Computed values

the reaction Rh(CH2CHCH2)3(g) + 9 (CH3)2NNH2(g) → Rh(s) + 9 CH3NCH2(g) + 9 HCN(g) + 33/2 H2(g) | RPBE//rev-vdW-DF2 (remark: this method missed its lab check, putting depositions too far uphill) | electronic reaction energy ΔEr: 11.97 eV | reaction free energy at 200 °C with each gas at 1 bar: -9.44 eV | reaction free energy at 300 °C with each gas at 1 bar: -12.94 eV | reaction free energy at 400 °C with each gas at 1 bar: -16.49 eV
beta-Ga2O3, Fe atom occupying a Ga lattice site, charge +1, spin 2, on the Ga site with 6 O at a mean 2.00 Å, about C1 symmetry, nucleus: Fe with 6 O at 1.84 to 2.16 Å, part of the defect and with the most spin | HSE06 (remark: transition-metal guests' couplings missed their lab check; the ground state is unsure; the orbital term is left out, and may be large) | ⁵⁷Fe principal HFCC (least of the three by magnitude): -9.81 MHz | principal component of the ⁵⁷Fe hyperfine tensor (second largest in magnitude): -20.0 MHz | largest-magnitude principal value of the ⁵⁷Fe hyperfine tensor: -20.4 MHz | core polarisation contribution to the ⁵⁷Fe Fermi contact coupling: -31.5 MHz
SiMe3Cl adsorbed on hydroxylated monoclinic HfO2(-111), with 2.3 terminal OH, 2.3 bridging OH and 2.3 H2O per nm², coverage 0.76 per nm², intact | RPA@PBEsol//r2SCAN+rVV10 (remark: not checked against measurements) | adsorption energy (negative if bound): -0.48 eV
Ru (P63/mmc), Sc substituting for Ru at the (10-11) coherent twin boundary | r2SCAN | Sc Bader charge, tighter site in the fault plane: 1.46 e | distance from Sc to its nearest atom, on the tighter site in the fault plane: 2.586 Å | QTAIM charge of Sc at a site remote from the fault: 1.50 e | distance between Sc and its closest neighboring atom, far from the fault: 2.702 Å | defect relaxation volume away from the fault, in the bulk-like region: 5.0 Å^3
near-interface Ga dangling bond with three As back-bonds at Al2O3/In0.5Ga0.5As(110), 1.1 Å into the In0.5Ga0.5As from interface 1, the upper (110) face of In0.5Ga0.5As against Al2O3 | HISS (remark: one site in one model; one charge is only metastable; the same calculation in HSE06 failed its lab check on Si and SiC) | +1/0 trap level above the In0.5Ga0.5As valence band edge: 1.18 eV | +1/-1 trap level above the In0.5Ga0.5As valence band edge: 1.12 eV | 0/-1 trap level above the In0.5Ga0.5As valence band edge: 1.06 eV
Na3B20 (Cmmm), r2SCAN structure, axes c < a < b | HSE06 | ballistic-limit conductance per cross-sectional area, current crossing the (111) plane: 0.220 ×10¹⁵ S/m²
ionizing electron–Rh(SiH3)(CO)2 collision in the gas phase that yields the Rh(SiH3)(CO) cation, a neutral CO fragment and 2 free electrons | B2GP-PLYP-D3(BJ)//ωB97X-D3(BJ) (remark: not checked against measurements) | thermochemical threshold at 0 K: 9.61 eV
clean Si(001)-(2×1) surface, band of the antisymmetric Si-H stretch of SiH2 bonded to Ge and Si (one mode per cell) at the reacting site after the step Si2H6(g) → Si2H5* + H* (at neighbouring atoms of two dimers in one row (bare Si and bare Ge)), 2.4 nm² cell | rev-vdW-DF2 (remark: not checked against measurements; the product may have lower forms) | IR band intensity per simulation cell (electric field along the surface normal): 0.2 km/mol
gaseous WCp(CO)⁺, cation of: carbonyl(cyclopentadienyl)tungsten | ωB97M-V//ωB97X-D3(BJ) | ground-state 2S + 1 value: 3
gaseous Ru(cod)(CO)2, name: dicarbonyl(1,5-cyclooctadiene)ruthenium | r2SCAN-D4//ωB97X-D3(BJ) (remark: not checked against measurements) | VIE: 7.52 eV | adiabatic IE: 6.55 eV | vertical electron affinity: 0.88 eV | electron affinity (adiabatic): 1.23 eV | anion VDE: 1.61 eV
gas-phase reaction BCl2(OtBu) → BCl(OtBu) + Cl | PBE0-D3(BJ) | reactant B-Cl distance to the leaving group: 1.768 Å | cumulative Wiberg-Mayer bond order of the leaving ligand to the remaining fragment: 1.11 | relaxed force constant of the breaking bond: 314 N/m | Bader charge of the leaving ligand in the reactant: -0.71 e | bond snapping energy (electronic, unrelaxed fragments): 500 kJ mol⁻¹
W(110) with a terrace Cl density of 3.5 per nm², etch step *WCl + *Cl → WCl2(g) (the W is an adatom, and takes Cl from the terrace), 1.13 nm² cell | r2SCAN+rVV10 (remark: not checked against measurements; the open-shell product is less sure) | ΔEr for forming the separated products: 6.99 eV | desorption energy of the volatile product: 6.98 eV